DFT results

YPd₁₄Sb (space group #123) was studied in DFT-r2SCAN, where its calculated band gap equals 0.00 eV.

Cs2LiPaSe4 (space group P2/m) was studied in DFT-HSE06, where its calculated band gap equals 2.24 eV.